DFT results

Calculations on TiFePtNi (Pmmm, no. 47) (at the lattice parameters of MnFePtNi) with DFT-PBE yield a density of states within about 0.2 eV of the Fermi level of 0.536 states/eV per atom, a mean Fermi velocity of 2.953 10⁵ m/s, a spin polarisation near the Fermi level of -87.74 % and a largest spin moment on one atom of 2.242 μB.
Calculations on AuGaSe2 (P3m1) with SCAN (remark: doubtful: it includes the strain energy of another functional's geometry) yield a formation energy of -0.22 eV/atom.
With DFT-PBE, we obtain for Mg3SnSi2N6 (P31m) (+2% biaxial strain in the (11-20) plane) an energy relative to the unstrained cell of 7.811 meV/atom and a mean in-plane stress, positive in tension of 5.182 GPa.
With revTPSS, we obtain for Os<sub>4</sub>Hg<sub>3</sub>Si<sub>3</sub> (C2/m, no. 12) a density of states within about 0.2 eV of the Fermi level of 0.596 states/eV per atom.
With PBE+D3(BJ), we obtain for TaMoAs2Cl2 (Cm) (-1.2% uniaxial strain along [001]) a density of states within about 0.2 eV of the Fermi level of 0.491 states/eV per atom, an energy relative to the unstrained cell of 1.637 meV/atom and a uniaxial stress, positive in tension of -2.071 GPa.
Calculations on Ge<sub>2</sub>Sb<sub>2</sub>Se<sub>2</sub>Te<sub>3</sub> (Cm, no. 8) (under uniaxial strain of +1.5% in the [100] direction, other dimensions fixed) with DFT-r2SCAN yield an energy relative to the unstrained cell of 0.778 meV/atom and a uniaxial stress, positive in tension of 0.604 GPa.
With DFT-PBEsol, we obtain for SnCSi<sub>2</sub>O<sub>8</sub> (Immm, no. 71) a mean electron effective mass of 0.37 m_e.
Calculations on SnMoS2Se2 (P3m1) with SCAN (remark: doubtful: it includes the strain energy of another functional's geometry) yield a formation energy of -0.34 eV/atom.